Simulation summary

* rhombohedral Sr<sub>2</sub>Ir<sub>3</sub>O<sub>8</sub> (R-3m, no. 166): r²SCAN highest magnetic moment on any atom 0.32 μ_B, magnetization 0.06 T, magnitude of the spin polarization at the Fermi level 81 %, energy gain of the FM state over the most stable alternative spin configuration -4 meV per magnetic atom
* NbSe2 (Pmmn): r²SCAN+rVV10 highest magnetic moment on any atom 0.50 μ_B, magnetization 0.01 T, magnitude of the spin polarization at the Fermi level 18 %, energy gain of the FM state over the most stable alternative spin configuration -4 meV per magnetic atom
* In2CrTe4 (P-3m1): r²SCAN+rVV10 (remark: the magnetic order is undecided) highest magnetic moment on any atom 3.73 μ_B, magnetization 0.20 T, magnitude of the spin polarization at the Fermi level 67 %, energy gain of the FM state over the most stable alternative spin configuration 0.0 meV per magnetic atom
* rhombohedral CuMnCl<sub>3</sub> (R-3, no. 148): GGA-PBEsol highest magnetic moment on any atom 4.27 μ_B, magnetization 0.00 T, energy gain of the FM state over the most stable alternative spin configuration -17 meV per magnetic atom
* orthorhombic Pr<sub>3</sub>Ni (Pnma, no. 62): r²SCAN (remark: 4f moments left out) highest magnetic moment on any atom 0.02 μ_B, magnetization 0.02 T, magnitude of the spin polarization at the Fermi level 13 %
* Mn2Zn5Ga (Pbam): r²SCAN highest magnetic moment on any atom 3.51 μ_B, magnetization 0.00 T, magnitude of the spin polarization at the Fermi level 0.00 %, energy gain of the FM state over the most stable alternative spin configuration -15 meV per magnetic atom
* trigonal Ti<sub>4</sub>VGe<sub>3</sub> (P-31m, no. 162): r²SCAN highest magnetic moment on any atom 0.66 μ_B, magnetization 0.05 T, magnitude of the spin polarization at the Fermi level 0.00 %, energy gain of the FM state over the most stable alternative spin configuration 6 meV per magnetic atom
* monoclinic Ag<sub>32</sub>Sn<sub>7</sub>IrSe<sub>32</sub> (Cm, no. 8): r²SCAN+rVV10 highest magnetic moment on any atom 0.28 μ_B, magnetization 0.00 T, energy gain of the FM state over the most stable alternative spin configuration -3 meV per magnetic atom
* triclinic La<sub>7</sub>Cu<sub>16</sub>ZnO<sub>32</sub> (P1, no. 1): HSE (remark: the magnetic order is undecided) highest magnetic moment on any atom 0.71 μ_B, magnetization 0.12 T, energy gain of the FM state over the most stable alternative spin configuration 0.0 meV per magnetic atom
* tetragonal Cu<sub>2</sub>MnSiTe<sub>4</sub> (I-42m, no. 121): r²SCAN highest magnetic moment on any atom 4.36 μ_B, magnetization 0.00 T, energy gain of the FM state over the most stable alternative spin configuration -8 meV per magnetic atom
* tetragonal Mn<sub>2</sub>Fe<sub>3</sub>Al<sub>4</sub> (I4/mmm, no. 139): r²SCAN highest magnetic moment on any atom 2.93 μ_B, magnetization 0.00 T, magnitude of the spin polarization at the Fermi level 0.00 %, energy gain of the FM state over the most stable alternative spin configuration -93 meV per magnetic atom
* orthorhombic Sc<sub>6</sub>Cu<sub>2</sub>Ga (Immm, no. 71): r²SCAN (remark: the magnetic order is undecided) highest magnetic moment on any atom 0.06 μ_B, magnetization 0.02 T, magnitude of the spin polarization at the Fermi level 7 %
* Ba4Sn11NbO16 (Pm): r²SCAN highest magnetic moment on any atom 0.25 μ_B, magnetization 0.00 T, energy gain of the FM state over the most stable alternative spin configuration -5 meV per magnetic atom
* tetragonal CaZrMn<sub>4</sub>Si<sub>4</sub> (P4/mmm, no. 123): r²SCAN highest magnetic moment on any atom 2.38 μ_B, magnetization 0.00 T, magnitude of the spin polarization at the Fermi level 0.00 %, energy gain of the FM state over the most stable alternative spin configuration -20 meV per magnetic atom
* monoclinic LuWO<sub>4</sub> (P2/c, no. 13): r²SCAN+U+rVV10 highest magnetic moment on any atom 0.39 μ_B, magnetization 0.00 T, energy gain of the FM state over the most stable alternative spin configuration -2 meV per magnetic atom
* Ca7Mg24NiO32 (Fmmm): r²SCAN0 (remark: the magnetic order is undecided) highest magnetic moment on any atom 1.75 μ_B, magnetization 0.04 T